{"formula": "attack of two HF molecules in water that cleaves the Si–O bond of Si(OH)F₂-OSi(OH)₃ (a molecular model of SiO₂)", "case": "associative route in 1 M pre-associated etchant with 3 extra explicit solvent waters", "xc": "ωB97M-V/SMD//B3LYP-D4", "remark": "this method missed its lab check", "Gibbs energy of the third intermediate relative to the separated reactants (adduct, 25 °C) [kJ/mol]": -5.4, "Gibbs energy of the fourth intermediate relative to the separated reactants (adduct, 25 °C) [kJ/mol]": -18.3, "Gibbs energy of the fifth transition state relative to the separated reactants (Si-O breaks, 25 °C) [kJ/mol]": 4.5, "Gibbs energy of the product complex relative to the separated reactants (25 °C) [kJ/mol]": -7.7}
{"formula": "In-Zn-O in the amorphous phase (In:Zn at. ratio 1:1)", "case": "In atom (with a share of the trapped electrons; neighbours O at 2.16, 2.26, 2.27, 2.29 and 2.29 Å; nearest metal Zn at 3.13 Å; 1.96 Å from the defect) at an O vacancy (charge 0; the missing O was bonded to 3 In; nearest metals In at 2.0 Å, In at 2.3 Å, In at 2.6 Å, Zn at 3.2 Å and Zn at 3.3 Å)", "xc": "DFT-r2SCAN", "remark": "a learned potential made the glass; it may ionize in a larger cell", "gain of s electrons in the atom's sphere (relative to the same atom without the defect)": 0.09}
{"formula": "hydroxylated MgO(111), with 13.1 bridging OH per nm², after replacing 13.1 OH per nm² by Br", "case": "removal of one surface atom as MgBr2(g), 0.92 nm² cell", "xc": "r²SCAN+rVV10", "remark": "not checked against measurements; a rebuilt layer, which a real surface needn't reach; an upper bound", "removal energy (at the easiest site found, with any ligands taken from the surface) [eV]": 2.66}
{"formula": "the reaction Al(C2H5)3Cl* + RuCl3* → Al(C2H5)2Cl* + Ru(C2H5)Cl3* on Al/Ru-terminated RuAl(110)", "xc": "harmonic transition-state theory on r²SCAN+rVV10//rev-vdW-DF2", "remark": "the same calculation in rev-vdW-DF2 missed its lab check on barriers; the barrier may be far too high, as the path may not begin at the reactant's lowest pose; no saddle, as the path falls straight to the products; the slab's lower magnetic state isn't used", "log10 of the backward rate constant in s⁻¹ (300 °C, per site at unit coverages)": -5.7}
{"formula": "GaAs (gallium arsenide)", "sg": "F4̄3m", "case": "germanium on the arsenic sublattice at the As-core 30° Shockley partial dislocation, Burgers vector 1/6⟨112⟩, line along ⟨110⟩, glide plane (111), core structure: glide set, with its core atoms paired along the line, one defect per 16.0 Å of line", "xc": "DFT-r2SCAN", "distance from Ge to its nearest atom (in the bulk, charge -1) [Å]": 2.40, "Löwdin charge of Ge (in the bulk, charge -1) [e]": -0.16}
{"formula": "Ir(111), with a quarter layer of O in fcc hollows (2×2)", "case": "band of the umbrella of CH3 bonded to Pt (the lower in wavenumber of 2 such; 2 modes per cell) at the reacting site after the step Pt(MeCp)Me3 → C9H15Pt* + H* (Pt(MeCp)Me3 dissociates at a C-H bond of the ring's methyl), 1.0 nm² cell", "xc": "rev-vdW-DF2", "remark": "such values missed their lab check in r2SCAN+rVV10; the product may have lower forms", "harmonic wavenumber (intensity-weighted mean) [cm-1]": 1204}
{"formula": "non-crystalline In–Ga–Zn oxide with [In]:[Ga]:[Zn] = 1:3:6", "case": "Ga atom (neighbours O at 1.85, 1.87 and 1.88 Å; H at 1.64 Å; nearest metal Zn at 3.07 Å; 1.64 Å from the defect) at an O vacancy holding one H (charge +1; as H on metal; the missing O was bonded to 1 Ga and 3 Zn; nearest metals Ga at 1.8 Å, Zn at 2.0 Å, Zn at 2.3 Å, Zn at 2.8 Å and Ga at 3.4 Å)", "xc": "DFT-r2SCAN", "remark": "such values missed their lab check; a learned potential made the glass", "quadrupole coupling C_Q of ⁷¹Ga [MHz]": -12.1, "field-gradient asymmetry η": 0.50}
{"formula": "WF₆ adsorbed on the silicon-terminated (112) face of tetragonal WSi₂ already covered with 7.2 hydrogen atoms per square nanometer", "case": "1.24 nm² of surface per periodic cell", "xc": "rev-vdW-DF2", "remark": "the layer rearranges into a higher form than its reference, and a lower one may exist", "shortest bond from adsorbate F to surface Si [Å]": 1.72, "longest W-F bond length within the adsorbate [Å]": 2.28}